According to harmonic transition-state theory on rev-vdW-DF2, the reaction MoO2Cl2* → MoOCl2* + O* on Mo(110) precovered with 14.3 Al per nm² (1.12 nm² cell) (remark: this method missed its lab check on clean surfaces' barriers; may be too fast, as any rise to the separated fragments isn't counted) has a log10 of the reactive sticking coefficient at 300 °C of 0.0. According to harmonic transition-state theory on r2SCAN+rVV10//rev-vdW-DF2, the dissociation of adsorbed RuO$_4$ into adsorbed RuO$_3$ and O on CO-precovered Ru(10-15) (8.9 CO per nm²) (slab cell with a surface area of 1.35 nm²) (remark: the same calculation in rev-vdW-DF2 missed its lab check on clean surfaces' barriers; the barrier may be too high, as the path starts above the reactants' lowest state; the layer rearranges into a higher form than its reference, and a lower one may exist; the search may have missed a lower arrangement of the layer; the saddle is mainly another motion than the bond's breaking; may be too fast, as any rise to the separated fragments isn't counted) has a common logarithm of the reaction probability per surface collision from the gas phase at 300 °C, layer blocking not included of 0.0. According to harmonic transition-state theory on optB88-vdW//rev-vdW-DF2, the reaction HCOOH* → COOH* + H* on Ir(111) precovered with 2.9 PF3 per nm² (1.03 nm² cell) (remark: the same calculation in rev-vdW-DF2 missed its lab check on clean surfaces' barriers; any barrier to entering the layer is left out) has a common logarithm of the reaction probability per surface collision from the gas phase at 300 °C, layer blocking not included of -2.7. At the harmonic transition-state theory on r2SCAN+rVV10//rev-vdW-DF2 level, SiH$_4$* dissociation into SiH$_3$* and H* on Si-terminated TaSi$_2$(10-12) with 6.5 preadsorbed I atoms per nm² (slab cell with a surface area of 1.53 nm²) (remark: the same calculation in rev-vdW-DF2 missed its lab check on clean surfaces' barriers; the barrier may be far too high, as the path may not begin at the reactant's lowest pose; the surface itself rearranges; the layer rearranges into a higher form than its reference, and a lower one may exist; the search may have missed a lower arrangement of the layer; getting through the layer probably has a higher barrier) shows a common logarithm of the reaction probability per surface collision from the gas phase at 300 °C, layer blocking not included of -9.7. At the harmonic transition-state theory on rev-vdW-DF2 level, the reaction NbCl5* → NbCl4* + Cl* on Si-terminated NbSi2(10-12) precovered with 5.2 I per nm² (1.53 nm² cell) (remark: this method missed its lab check on clean surfaces' barriers; any barrier to entering the layer is left out; only an estimate, as no saddle converged; may be too fast, as any rise to the separated fragments isn't counted) shows a common logarithm of the reaction probability per surface collision from the gas phase at 300 °C, layer blocking not included of -0.6. At the harmonic transition-state theory on RPBE//rev-vdW-DF2 level, the reaction Ni(CH2CHCH2)(Cp)* → Ni(Cp)* + CH2CHCH2* on Ni/Si-terminated NiSi(111) precovered with 2.6 N(CH3)2 per nm² (slab cell with a surface area of 1.16 nm²) (remark: the barrier may be too high, as the path starts above the reactants' lowest state; the layer rearranges into a higher form than its reference, and a lower one may exist; any barrier to entering the layer is left out; may be too fast, as any rise to the separated fragments isn't counted) shows a common logarithm of the reaction probability per surface collision from the gas phase at 300 °C, layer blocking not included of -21.1. According to harmonic transition-state theory on optB88-vdW//rev-vdW-DF2, H elimination from adsorbed Rh(hfac)(CO)$_2$, Rh(hfac)(CO)$_2$* → Rh(CF$_3$C(O)CC(CF$_3$)O)(CO)$_2$* + H*, on Rh(111) at an O precoverage of 7.6 nm⁻² (1.57 nm² cell, hfac: hexafluoroacetylacetonate) (remark: the same calculation in rev-vdW-DF2 missed its lab check on clean surfaces' barriers; the layer has a lower arrangement that the search missed; the barrier may be too high, as the path starts above the reactants' lowest state; the surface itself rearranges; the layer rearranges into a higher form than its reference, and a lower one may exist; the search may have missed a lower arrangement of the layer; may be too fast, as any rise to the separated fragments isn't counted) has a common logarithm of the reaction probability per surface collision from the gas phase at 300 °C, layer blocking not included of -10.4. At the harmonic transition-state theory on optB88-vdW//rev-vdW-DF2 level, the reaction Si2Cl6* → SiCl2SiCl3* + Cl* on Si-terminated CoSi2(111) precovered with 3.4 acac per nm² (1.49 nm² cell, acac: acetylacetonate) (remark: the same calculation in rev-vdW-DF2 missed its lab check on clean surfaces' barriers; the layer has a lower arrangement that the search missed; counts from the reactant's rearranged layer; the top may be too high, as its layer is in a higher form than the reactant's; the barrier may be too low, as DFT didn't follow the whole path; may be too fast, as any rise to the separated fragments isn't counted) shows a common logarithm of the reaction probability per surface collision from the gas phase at 300 °C, layer blocking not included of -2.9. According to harmonic transition-state theory on r2SCAN+rVV10//rev-vdW-DF2, dissociation of adsorbed Si$_3$H$_8$ into SiH$_3$SiHSiH$_3$* and H* on Si-terminated Mo$_3$Si(110) bearing 3.7 PF$_3$ per nm² (slab cell with a surface area of 1.35 nm²) (remark: the same calculation in rev-vdW-DF2 missed its lab check on clean surfaces' barriers; the barrier may be too high, as the path starts above the reactants' lowest state; the layer rearranges into a higher form than its reference, and a lower one may exist) has a common logarithm of the reaction probability per surface collision from the gas phase at 300 °C, layer blocking not included of -0.5. According to harmonic transition-state theory on optB88-vdW//rev-vdW-DF2, SiH$_3$N(CH$_3$)$_2$* → SiH$_2$N(CH$_3$)$_2$* + H* on F-precovered, Si-terminated tetragonal WSi$_2$(112) (14.5 F/nm²) (slab cell with a surface area of 1.24 nm²) (remark: the same calculation in rev-vdW-DF2 missed its lab check on clean surfaces' barriers; the layer has a lower arrangement that the search missed; the surface itself rearranges; the layer rearranges into a higher form than its reference, and a lower one may exist; may include a further rebuilding of the surface; any barrier to entering the layer is left out; may be too fast, as any rise to the separated fragments isn't counted) has a common logarithm of the reaction probability per surface collision from the gas phase at 300 °C, layer blocking not included of -8.5. At the harmonic transition-state theory on r2SCAN+rVV10//rev-vdW-DF2 level, the reaction SiCl4* → SiCl3* + Cl* on Ru/Si-terminated CsCl-type RuSi(110) precovered with 12.3 O per nm² (0.97 nm² cell) (remark: the same calculation in rev-vdW-DF2 missed its lab check on clean surfaces' barriers; the layer has a lower arrangement that the search missed; the surface itself rearranges; counts from the reactant's rearranged layer; the search may have missed a lower arrangement of the layer; may include a further rebuilding of the surface; only an estimate, as no saddle converged; may be too fast, as any rise to the separated fragments isn't counted; DFT didn't follow the whole path) shows a common logarithm of the reaction probability per surface collision from the gas phase at 300 °C, layer blocking not included of -17.8. According to harmonic transition-state theory on r2SCAN+rVV10//rev-vdW-DF2, the reaction MoH2Cp2* → MoHCp2* + H* on Si-terminated tetragonal MoSi2(112) precovered with 4.8 I per nm² (slab cell with a surface area of 1.65 nm²) (remark: the same calculation in rev-vdW-DF2 missed its lab check on clean surfaces' barriers; the surface itself rearranges; the layer rearranges into a higher form than its reference, and a lower one may exist; any barrier to entering the layer is left out; may be too fast, as any rise to the separated fragments isn't counted) has a common logarithm of the reaction probability per surface collision from the gas phase at 300 °C, layer blocking not included of -1.3. At the harmonic transition-state theory on RPBE//rev-vdW-DF2 level, Cl transfer from adsorbed SiCl$_4$ to the surface, leaving adsorbed SiCl$_3$, on Si-terminated C54-TiSi$_2$(111) already bearing 8.8 CH$_3$ per square nanometer (slab cell with a surface area of 1.36 nm²) (remark: the surface itself rearranges; may include a further rebuilding of the surface; the barrier may be too low, as DFT didn't follow the whole path; may be too fast, as any rise to the separated fragments isn't counted) shows a common logarithm of the reaction probability per surface collision from the gas phase at 300 °C, layer blocking not included of -23.5. According to harmonic transition-state theory on rev-vdW-DF2, the dissociation of adsorbed Co(CH$_2$CHCH$_2$)(CO)$_3$ into adsorbed Co(CH$_2$CHCH$_2$)(CO)$_2$ and CO on the Co/Si-terminated CoSi(100) surface bearing 2.6 N(CH$_3$)$_2$ per nm² (slab cell with a surface area of 1.56 nm²) (remark: this method missed its lab check on clean surfaces' barriers; may be too fast, as any rise to the separated fragments isn't counted) has a common logarithm of the reaction probability per surface collision from the gas phase at 300 °C, layer blocking not included of 0.0. At the harmonic transition-state theory on r2SCAN+rVV10//rev-vdW-DF2 level, the reaction Al(CH3CH(CH2)CH3)3* → Al(CH3CH(CH2)CH3)2* + CH3CH(CH2)CH3* on Al-terminated RuAl(100) precovered with 1.9 Me-amd per nm² (1.61 nm² cell, Me-amd: N,N'-dimethylacetamidinate) (remark: the same calculation in rev-vdW-DF2 missed its lab check on clean surfaces' barriers; the barrier may be far too high, as the path may not begin at the reactant's lowest pose; the saddle has no imaginary mode on a rigid slab; any barrier to entering the layer is left out; may be too fast, as any rise to the separated fragments isn't counted) shows a common logarithm of the reaction probability per surface collision from the gas phase at 300 °C, layer blocking not included of -1.5. According to harmonic transition-state theory on optB88-vdW//rev-vdW-DF2, the reaction AlH3(N(CH3)3)* → AlH3* + N(CH3)3* on Al-terminated Al3Ti(110) precovered with 7.1 CH3 per nm² (slab cell with a surface area of 1.4 nm²) (remark: the same calculation in rev-vdW-DF2 missed its lab check on clean surfaces' barriers; the layer has a lower arrangement that the search missed; the search may have missed a lower arrangement of the layer; the layer is metastable; may be too fast, as any rise to the separated fragments isn't counted) has a common logarithm of the reaction probability per surface collision from the gas phase at 300 °C, layer blocking not included of -0.1. At the harmonic transition-state theory on r2SCAN+rVV10//rev-vdW-DF2 level, the reaction Ni(CH2CHCH2)(Cp)* → Ni(cyclo[CCHCHCHCH])(CH2CHCH2)* + H* on Ni-terminated δ-Ni2Si(100) (axes b < a < c) precovered with 22.9 Ni per nm² (slab cell with a surface area of 1.05 nm²) (remark: the same calculation in rev-vdW-DF2 missed its lab check on clean surfaces' barriers; may include the slab's own magnetism; the program warned about an electronic state; may be too fast, as any rise to the separated fragments isn't counted) shows a log10 of the reactive sticking coefficient at 300 °C of 0.0. At the harmonic transition-state theory on RPBE//rev-vdW-DF2 level, the reaction Si2Cl6* → SiCl2SiCl3* + Cl* on Si-terminated NiSi2(111) precovered with 5.2 CO per nm² (1.15 nm² cell) (remark: the surface itself rearranges; may be too fast, as any rise to the separated fragments isn't counted) shows a common logarithm of the reaction probability per surface collision from the gas phase at 300 °C, layer blocking not included of -26.7. According to harmonic transition-state theory on RPBE//rev-vdW-DF2, H elimination from adsorbed SiH$_3$N(CH$_3$)$_2$ to adsorbed SiH$_2$N(CH$_3$)$_2$ on Si-terminated PtSi(011) (lattice axes b < a < c) carrying 17.7 Pt/nm² (slab cell with a surface area of 1.58 nm²) (remark: the saddle has no imaginary mode on a rigid slab; may be too fast, as any rise to the separated fragments isn't counted) has a log10 of the reactive sticking coefficient at 300 °C of -5.1. At the harmonic transition-state theory on optB88-vdW//rev-vdW-DF2 level, the reaction Ni(iPr-amd)2* → Ni(iPr-amd)* + iPr-amd* on Al/Ni-terminated NiAl(110) precovered with 12.2 Al per nm² (1.64 nm² cell, iPr-amd: N,N'-diisopropylacetamidinate) (remark: the same calculation in rev-vdW-DF2 missed its lab check on clean surfaces' barriers; the saddle has no imaginary mode on a rigid slab; the surface itself rearranges; may be too fast, as any rise to the separated fragments isn't counted) shows a log10 of the reactive sticking coefficient at 300 °C of 0.0. At the harmonic transition-state theory on RPBE//rev-vdW-DF2 level, the reaction SiH3N(CH3)2* → SiH2N(CH3)2* + H* on Si-terminated MnP-type RhSi(011) (axes b < a < c) precovered with 3.8 CH2CHCH2 per nm² (1.58 nm² cell) (remark: the layer has a lower arrangement that the search missed; the layer rearranges into a higher form than its reference, and a lower one may exist; any barrier to entering the layer is left out; may be too fast, as any rise to the separated fragments isn't counted) shows a common logarithm of the reaction probability per surface collision from the gas phase at 300 °C, layer blocking not included of -9.4.